Compound & Space group & System & Theory & Remark & Result \\
\hline
the reaction Al(C2H5)Cl2* → Al(C2H5)Cl* + Cl* on Al/Sc-terminated Al3Sc(111) & - & - & optB88-vdW//rev-vdW-DF2 & the same calculation in rev-vdW-DF2 missed its lab check & activation energy from the adsorbed reactant 0.09 eV; E$_{TS}$ − E(gas-phase reactant) -1.77 eV \\
wurtzite GaN co-doped with Zn on 4.17% of cation sites and O on 4.17% of anion sites & - & stress-free, Ga$_{46}$Zn$_{2}$N$_{46}$O$_{2}$ SQS supercell, one configuration & DFT-HSE06 & not checked against measurements & open-circuit longitudinal sound velocity along the c axis 8.07 km s⁻¹ \\
reaction [Si(C$_{6}$H$_{6}$O$_{7}$)(OH)$_{2}$(H$_{2}$O)](aq) ⇌ [Si(C$_{6}$H$_{6}$O$_{7}$)(OH)$_{3}$]⁻(aq) + H⁺(aq) & - & ligand, in any protonation state: citrate & ωB97M-V/SMD//B3LYP-D4 with 12 explicit outer waters & this method missed its lab check; the method's mean absolute error on like measurements is 1.6 log units & −log₁₀ K$_{a}$ (T = 25 °C) 5.0; ΔG° of reaction at 25 °C 28.3 kJ/mol \\
methylated a-SiO$_{2}$ (SiOCH model) with 2.8 Si-CH$_{3}$ and 1.4 OH per nm² & - & reaction O-H* + Ru(EtCp)2 → O-Ru(EtCp)* + EtCpH (Ru(EtCp)2 = bis(ethylcyclopentadienyl)ruthenium) at a full inhibitor layer of bis(dimethylamino)dimethylsilane (bound by SiMe2(NMe2)2 + H* → SiC4H12N* + C2H7N; 0.7 per nm²), A = 1.45 nm², P = 10 Pa & transition-state theory on optB88-vdW//r²SCAN+rVV10 & not checked against measurements; an unconfirmed saddle; one patch of a glass that a learned potential made; the slab may have a lower form; with estimated vibrations & base-10 logarithm of the per-site net rate in s⁻¹ at 150 °C, assuming no competing reactions -19.3; base-10 logarithm of the per-site net rate in s⁻¹ at 250 °C, assuming no competing reactions -14.8; base-10 logarithm of the per-site net rate in s⁻¹ at 350 °C, assuming no competing reactions -11.8 \\
Mg1 O1 & Fm$\bar{3}$m & copper-on-magnesium substitution, ground-state configuration in each charge state & DFT-r2SCAN & not checked against measurements & (+/0) donor level above the valence band 1.18 eV; pressure coefficient of the (+1/0) transition level relative to the valence band maximum 8 meV/GPa; linear pressure coefficient of E$_{CBM}$ − ε(+1/0) 53 meV/GPa \\
the transition state for diffusion of O into the Ni-terminated δ-Ni2Si(100) surface & - & axes b < a < c, the most weakly bound atom of an adsorbed layer of 5.7 O atoms/nm² (3 per cell), with the others left on the surface, between its most stable site up to 2.15 Å deep and that 2.15 to 4.3 Å deep & rev-vdW-DF2 & a whole plane shifted sideways, so it may depend on the slab's size & lower of the two O vibrational frequencies perpendicular to the path (host atoms fixed) 453 cm⁻¹; frozen-host vibration frequency of the oxygen atom for the harder of its two modes transverse to the path 628 cm⁻¹ \\
AgCl(100) & - & reaction Ag(SMe2)* + Cl* → Ag vacancy + AgCl(SMe2)(g) at a top Ag atom (originally bonded to 4 Cl), 1.81 nm² cell & rev-vdW-DF2//r²SCAN+rVV10 & not checked against measurements; the whole slab distorted, so it may not be the real surface & desorption energy of the volatile etch product 1.78 eV \\
amorphous In-Ga-Zn oxide (In:Ga:Zn = 5:1:3) & - & Zn atom (bonded to 4 O at 1.94 to 2.06 Å), defect-free, quenched sample 4 & LAK on r²SCAN geometries & such values missed their lab check; a learned potential made the glass & ⁶⁷Zn NMR quadrupolar coupling parameter C_Q 22.1 MHz \\
monolayer In$_{2}$Se$_{3}$ with the α-In$_{2}$Se$_{3}$-type structure & - & relaxed from an initially polar configuration at a biaxial strain of +2%, lower cations in fourfold and upper cations in sixfold coordination & DFT-PBEsol & not checked against measurements & a 4.104 Å; thickness t between the top and bottom planes of atoms 6.64 Å; height of the middle anion above the metals' mean 0.444 Å; 2D electric polarization along the upward surface normal -10.61 pC/m; electrostatic potential jump across the slab, top minus bottom vacuum -1.198 V; mean in-plane 2D stress (positive if tensile) 1.76 N/m \\
β-Si$_{3}$N$_{4}$ & - & interstitial carbon atom, charge +3, spin 1/2, about Cs symmetry, nucleus: Si with 4 N at 1.70 to 1.86 Å, 2.83 Å from the atom with the most spin, mean of 2 alike & DFT-HSE06 & the isotropic part lacks core polarization & weakest principal silicon-29 hyperfine coupling -25.2 MHz; intermediate-magnitude principal value of the ²⁹Si hyperfine tensor -25.5 MHz; largest-magnitude principal value of the ²⁹Si hyperfine tensor -32.5 MHz \\
amorphous In-Ga-Zn oxide (In:Ga:Zn = 2:2:1) & - & O atom (bonded to 4 In; 3.72 Å from the defect) at interstitial H (charge -1; as a hydroxyl; nearest metals Zn at 2.5 Å, In at 2.7 Å, In at 2.8 Å, Ga at 2.9 Å and Zn at 2.9 Å) & HSE06 on r²SCAN geometries & such values missed their lab check; a learned potential made the glass; it may ionize in a larger cell; metals trap two of the electrons, and in HSE06 such forms are almost never as stable as charge +1; includes a lasting rearrangement of the glass & ¹⁷O quadrupole coupling C_Q (eQV_zz/h) -1.80 MHz \\
polar o-ZrO$_{2}$ with 6.25% of the cations replaced by Al and 1.56% of the O sites left vacant as compensation & - & (111) film, in-plane biaxial strain +2%, a single quasi-random Zr$_{30}$Al$_{2}$O$_{63}$ configuration & r²SCAN+rVV10 & not checked against measurements; the polar phase is strongly distorted & ⟨ε^S⟩, static relative permittivity 29.0; static dielectric constant normal to the film at fixed strain 30.6; average ion-clamped dielectric constant ε$_{∞}$ 4.92; static k value along the long a-axis at fixed strain 21.3; ε$_{22}$^S (static) 30.6; static dielectric constant along the polar c axis at fixed strain 35.2 \\